Task: estimate the DFT-PBEsol result for Y5P4S(110) (I4/m) (12.5 Å thin film).
Answer: surface energy 1.39 J/m2

Q: What does DFT-r2SCAN give for a neutral missing Zn atom in LuCuZnAs2 (P3m1) (30-atom supercell, referenced to the pure elements)?
A: The defect formation energy is 0.86 eV.